Computed values

We ran r²SCAN on Si-site Nb at the Si-core 90° partial (Shockley type, basal plane) in hexagonal SiC [P63mc, hexagonal] (4H polytype, Burgers vector 1/3⟨1-100⟩, line along ⟨11-20⟩, glide plane (0001), core structure: glide set, with the double-period reconstruction, one defect per 12.3 Å of line) (remark: this method missed its lab check in Si) and found that its binding energy to the dislocation in charge state +1 (positive = attractive) is 1.06 eV, its binding energy to the dislocation in charge state 0 (positive = attractive) is 1.54 eV and its binding energy to the dislocation in charge state -1 (positive = attractive) is 1.71 eV.